Calculated properties

## Ca$_{8}$Cd$_{7}$As$_{6}$Se$_{6}$ in Cm
r2SCAN results
net magnetization: 0.00 μB/atom

## Sc$_{3}$Rh$_{4}$Hg$_{2}$H in I4/mmm
r2SCAN results
net magnetization: 0.00 μB/atom

## Co2Mn4O11 in P-1
r2SCAN results
net magnetization: 0.00 μB/atom

## NaSbN$_{2}$ in Pna2$_{1}$
r2SCAN+rVV10 results
net magnetization: 0.00 μB/atom

## MnNi in Pnma
r2SCAN results
net magnetization: 0.00 μB/atom

## CaLuHfN$_{3}$ in P3$_{1}$12
r2SCAN results
net magnetization: 0.00 μB/atom

## ScGaS3 in P31c
r2SCAN+rVV10 results
net magnetization: 0.00 μB/atom

## Cs$_{2}$MgCd$_{2}$Te$_{4}$ in Ibam
r2SCAN+rVV10 results
net magnetization: 0.00 μB/atom